* ordered Sc₀.₅In₀.₅N (space group No. 12): DFT (PBEsol) computed energy gap 1.13 eV
* Fe₃NiB₂ (space group No. 42), (110) face, 5.4 Å film: DFT-LDA density of states N(E) averaged over approximately E_F ± 0.2 eV 0.823 states/eV per atom, electron spin polarization in an energy window around E_F -36.57 %, largest on-site spin moment 2.668 μB
* Mg5ZnO6 (space group C2/m), neutral Zn-on-Mg antisite (site 1 of 3), 24-atom cell: DFT (PBE) average outward movement of the atoms coordinating the defect site 0.029 Å, greatest distance moved by any host atom 0.030 Å
* monoclinic HfO₂ (space group No. 14), (001) face, 10.4 Å film: HSE06@PBE valence band maximum below the vacuum level 8.33 eV
* ScSbSTe₂ (space group No. 8), free-standing 2D crystal, 2 layers: PBE+D3(BJ) (remark: doubtful) vacuum work function 4.70 eV
* Fe₄Ni (space group No. 87), (110) face, 4.4 Å film: r2SCAN meta-GGA net spin moment 2.60 μB per atom
* Al₃InGaAs₅ (space group No. 6): PET-MAD-S 1.6+D3(BJ) (machine-learned potential) volume per atom 23.6 A^3/atom
* ordered Zr₀.₂₅Ti₀.₇₅O₂ (space group No. 65), neutral Ti vacancy defect (site 2 of 2), 24-atom cell: DFT (PBE) (remark: doubtful: the moment doesn't fit the electron count, so bands are partly filled on this k-mesh) total spin moment m_s of the cell 3.66 μB, largest on-site spin moment 0.948 μB
* GaAlAsSb (space group No. 156), (112̄0) face, 8.3 Å film: LAK electron affinity χ 3.80 eV
* YCuCoP₂ (space group No. 119): MACE-MPA-0 (machine-learned potential) VRH shear modulus G 54.97 GPa, Hill-averaged Young's modulus 139.4 GPa, c11 226.7 GPa, c12 73.47 GPa, c13 60.85 GPa, c33 113.1 GPa
* MnV₂O₆ (space group No. 12), neutral interstitial O, 27-atom cell: DFT (PBEsol) greatest distance moved by any host atom 0.517 Å
* HfW (space group No. 221), (110) face, 7.0 Å film: DFT (PBEsol) E_surf 2.39 J/m2